According to HSE06-D3(BJ)//r²SCAN+rVV10, the reaction [C2F3O2]* + HfCp(NMe2)3 → NMe2* + [C2F3O2]Hf(C5H5)(NMe2)2 (HfCp(NMe2)3 = (cyclopentadienyl)tris(dimethylamido)hafnium) at a full inhibitor layer of CF3COOH (bound by CF3COOH + NH2* → C2O2F3* + NH3; 3.4 per nm²) on non-crystalline Si₃N₄ with 4.3 surface NH₂ and 4.3 surface NH per square nanometer (supercell area of 1.16 nm²) (remark: not checked against measurements; its edge-sharing tetrahedra may be unusually reactive; one patch of a glass that a learned potential made; the slab has a lower form) has a reaction energy to the adsorbed products, relative to the separated reactants of -1.40 eV and a ΔE, separated reactants → separated products of -0.88 eV. At the r²SCAN+rVV10 level, one In adatom on free-standing monolayer 1H-MoS₂ with a 21.8° pentagon-heptagon tilt boundary containing S-S bonds (in its adsorbed configuration) shows a Bader charge of In of 0.73 e and a shortest In-S distance of 2.87 Å. According to CCSD(T)//ωB97X-D3(BJ), gaseous Te(SiH3)Cl (name: chloro(silyl)tellurium) (remark: not checked against measurements) has a first vertical ionization energy of 8.67 eV, a first adiabatic ionization energy of 8.48 eV, a vertical electron affinity (VEA) of 0.77 eV, an adiabatic electron affinity of 1.84 eV and a vertical detachment energy of the anion of 2.88 eV. According to B3LYP-D4/C-PCM with no outer waters, [Ni(C₃H₂O₄)(OH)(H₂O)₃]⁻(aq) (octahedral, triplet, ligand bound by 2 carboxyl O; ligand, in any protonation state: malonate) has a minimum Ni–O_carboxyl bond distance of 2.032 Å, a maximum bond length d(Ni–O) to the ligand's carboxyl oxygen of 2.040 Å, a r(Ni-OH) of 2.017 Å, a r_min(Ni–O_water) of 2.142 Å and a largest Ni–Ow bond distance of 2.213 Å. According to PBEsol (partly with r²SCAN force constants) + T-matrix and Boltzmann transport, a P_Ga center in cubic GaAs (electrically neutral) (remark: the same calculation in r2SCAN missed its lab check; from a small supercell, whose images affect the defect strongly; the force constants are rough) has a defect density required to reduce the lattice thermal conductivity by 10% at 300 K of 2.4e+18 cm^-3 and a defect density required to reduce the lattice thermal conductivity by 50% at 300 K of 5.9e+19 cm^-3. According to r²SCAN, a Ga atom (neighbours O at 1.81, 1.82 and 1.83 Å; nearest metal In at 3.14 Å; 1.89 Å from the defect) at an O vacancy (charge +1; the missing O was bonded to 2 In and 1 Ga; nearest metals Ga at 1.9 Å, In at 2.0 Å, In at 2.5 Å, Ga at 3.3 Å and In at 3.7 Å) in amorphous InGaZnO4 of low density (4.75 g/cm³) (remark: a learned potential made the glass; this form is never the stable one in HSE06) has a s-projected atomic spin population (PAW sphere) of 0.027 electrons, a p-projected spin density integrated over the atomic PAW sphere of 0.053 electrons and a spin-up minus spin-down d occupation in the atom's PAW sphere of 0.013 electrons. According to rev-vdW-DF2, CHOH/Ti₅Si₃(0001) with mixed Si/Ti termination (remark: the program warned about an electronic state) has a d_min(C–Ti), adsorbate C to surface Ti of 2.10 Å, a d_min(H–Ti), adsorbate H to surface Ti of 2.06 Å, a d_min(O–Ti), adsorbate O to surface Ti of 2.10 Å, an intramolecular C–H bond length of the adsorbed species of 1.14 Å, an intramolecular C–O bond length of the adsorbed species of 1.50 Å and an intramolecular O–H bond length of the adsorbed species of 0.98 Å. At the r²SCAN level, tetragonal (P42/nmc) HfO2 with In on 12.5% of the cation sites and Nb on 12.5% of the cation sites (stress-free, one quasi-random Hf24In4Nb4O64 cell) (remark: the same calculation in r2SCAN+rVV10 missed its lab check; the tetragonal cell is distorted, and is tetragonal only on average) shows an energy referenced to the polar Pca21 structure of 45.9 meV per formula unit. At the r²SCAN level, N_O near the a-SiO₂/a-InGaZnO₄ interface (model 2) (distance from interface 1 into the amorphous InGaZnO₄: 3.5 Å) (remark: one site in one model; the same calculation in HSE06 missed its lab check) shows a Fermi level above the amorphous InGaZnO₄ VBM at which charge states +1 and -1 have equal formation energy of 0.34 eV. According to PBEsol ΔSCF on r²SCAN+rVV10 geometries, a Br atom (bonded to 2 Zn of the surface; accepting an H bond from O) of reacted HBr (split into Br (on Zn) and H (on O)) on hydroxylated wurtzite ZnO(0001) (5.6 bridging OH/nm²) (adsorbed at an areal density of 0.92/nm²) (remark: its lab check passed, but had no case like this; the slab has an unscreened polarization field; the slab's own field lowers the top's lines by roughly 0.2 eV against the substrate's; other products may be lower) has a Br 3d5/2 binding energy (referenced to the vacuum level of the adsorbate-free surface, calibrated to one measured line) of 72.35 eV. At the RPBE + transition-state theory with a kT/h prefactor level, V_O defect in the interface region of a-HfO₂ on a-In₃GaZn₂O₈ (2.9 Å into the amorphous In3GaZn2O8 from interface 1, total charge 0, reaction: the O vacancy + H2 → 2 H on its cations) (remark: one path at one site in one model; not checked against measurements) shows a log10(k_rev/s⁻¹) with zero-point energy correction at 125 °C of 1.2 and a log10(k_rev/s⁻¹) with zero-point energy correction at 400 °C of 6.2. At the rev-vdW-DF2 level, an atomic F adlayer on the Ni/Si-terminated NiSi(010) surface (b < a < c) (A = 1.16 nm²) (remark: not checked against measurements; the surface itself rearranges) shows a mean formation energy per adsorbate at 10.4 per nm², against F₂(g) of -3.88 eV. At the r²SCAN+rVV10 level, tetraisopropoxohafnium adsorbed on OH-terminated amorphous SiO₂ (4.1 OH nm⁻²) (supercell area of 1.45 nm²) (remark: one patch of a glass that a learned potential made; the slab has a lower form) shows a shortest hafnium–oxygen distance, from the molecule to the surface of 2.40 Å, a shortest oxygen–hydrogen distance, from the molecule to the surface of 1.46 Å, a maximum Hf-O bond strain in the molecule on adsorption of 5 % and a Q_Bader(adsorbate) of 0.12 e. According to ωB97M-V//ωB97X-D3(BJ), gaseous Co(NO)(OH2) (name: aqua(nitrosyl)cobalt) (remark: not checked against measurements; spin-contaminated; a ground state's spin is unsure) has a first adiabatic ionization energy of 6.23 eV. According to B2GP-PLYP-D3(BJ)//ωB97X-D3(BJ), the gas-phase dissociative ionization e⁻ + InMe(Me-amd) → InMe⁺ + Me-amd + 2 e⁻ (Me-amd: N,N'-dimethylacetamidinato) (remark: not checked against measurements) has a reaction threshold energy from thermochemistry at 0 K of 9.37 eV. According to r²SCAN, an O atom (bonded to 3 In and 1 Zn; 3.19 Å from the defect) at interstitial H (charge -1; as a hydroxyl; nearest metals Zn at 2.1 Å, In at 2.5 Å, In at 2.5 Å, In at 2.6 Å and In at 3.2 Å) in a-InZnO (In:Zn = 5:1) (remark: not checked against measurements; a learned potential made the glass; it may ionize in a larger cell; metals trap two of the electrons, and in HSE06 such forms are almost never as stable as charge +1; without the cell's charged background, about 0.2 eV higher per unit of positive charge; with the core hole its sign may differ) has an O 1s binding energy shift in the initial-state approximation, relative to the O mean in the pristine film of 0.51 eV and an O 1s binding energy shift without final-state effects, relative to the same atom in the absence of the defect of 0.14 eV.